Calculated properties

RPBE//r2SCAN+rVV10 run on Ru (0001), bare, reaction CHO2* → H* + CO2 at a full inhibitor layer of HCOOH (bound by HCOOH → CHO2* + ½ H2; 7.6 per nm²), 1.57 nm² cell (remark: r2SCAN+rVV10 missed its lab check on layers' densities and losses) finished: reaction energy with products adsorbed = 1.10 eV, reaction energy including product desorption = -0.35 eV, product desorption energy = -1.44 eV
r2SCAN+rVV10//rev-vdW-DF2 run on surface step AlF* + H* → Al* + HF* on the Al/Co-terminated CoAl(110) surface (remark: this method puts whole depositions too far uphill; the slab's lower magnetic state isn't used) finished: reaction energy at infinite separation of the adsorbed species = 2.98 eV